Formula, System, Functional, Remark, Result
aqueous cleavage of the Ge-Ge bond of GeH2(GeH3)-GeH3 (a cluster model of germanium) by water (helped by F⁻), "with 3 extra water molecules treated explicitly, 1 mol L⁻¹ etchant, direct pathway involving no adduct", r2SCAN-D4/SMD//B3LYP-D4, this method missed its lab check; ωB97M-V's barriers for Ge and SiGe are far above those from measured etch rates, Gibbs free energy barrier at 25 °C (largest rise from the reactants or any preceding minimum) 146.6 kJ/mol; log10 of the pseudo-first-order Eyring rate constant per bond in s⁻¹ at 25 °C and 1 mol/L etchant -12.9
H3PO4-induced splitting of GaCl2(H2O)-NH2 (GaN model cluster) at its Ga–N bond under aqueous conditions, "1 M etchant, 3 more waters treated explicitly, bond from the metal to the incoming group forms first", r2SCAN-D4/SMD//B3LYP-D4, "this method missed its lab check; the metal has fewer neighbors than in many solids, so may react far more easily than its film; the metal may hold too few waters; ωB97M-V's barriers on metals are below measured ones", Gibbs free energy barrier at 25 °C (largest rise from the reactants or any preceding minimum) 56.0 kJ/mol; log10 of the pseudo-first-order Eyring rate constant per bond in s⁻¹ at 25 °C and 1 mol/L etchant 3.0
HCl-induced splitting of MoO2(OH)-OMoO2OH (MoO3 model cluster) at its Mo–O bond under aqueous conditions, "3 additional explicit water molecules, 1 M preassociated etchant, direct pathway without an adduct, not the lowest pathway found", LC-ωPBE-D3(BJ)/SMD//B3LYP-D4, "this method missed its lab check; the metal has fewer neighbors than in many solids, so may react far more easily than its film; the metal may hold too few waters; ωB97M-V's barriers on metals are below measured ones; forms with a further bridge, which can be much lower, were left out", Gibbs free energy barrier at 25 °C (largest rise from the reactants or any preceding minimum) 98.9 kJ/mol
the aqueous oxidation of the Si-C bond of Si(OH)3-CH3 (a cluster model of a low-k organosilicate) by peracetic acid, "3 further explicit waters, etchant at 1 mol/L, an alternative to the lowest path found, multistep oxidation", ωB97M-V/C-PCM//B3LYP-D4, "this method missed its lab check; a structure keeps a stray imaginary mode; probably too high, as this functional overestimates saddles with a long O-O bond", Gibbs free energy barrier at 25 °C (largest rise from the reactants or any preceding minimum) 169.1 kJ/mol